| Formula | System | Theory | Remark | E(TS) − E(adsorbed reactants) [eV] | Transition-state energy relative to the separated reactants [eV] | ΔE‡_rev [eV] | Effective barrier (largest energy rise from an earlier to a later state along the pathway) [eV] |
|---|---|---|---|---|---|---|---|
| (0001) surface of β-Si3N4 terminated by F (6.0 nm⁻²) and NH (6.0 nm⁻²) | etch step (*N)2SiF2 + COF2(g) → (*N)SiF3 + *N(COF) (COF2 breaking the Si-N back bond; once the site has reacted with 1 HF; the site also has a dative bond to *NH2), simulation box with 1.50 nm² in-plane area | HSE06-D3(BJ)//r2SCAN+rVV10 | r2SCAN+rVV10 missed its lab check on barriers | 1.67 | 1.45 | 1.04 | 1.67 |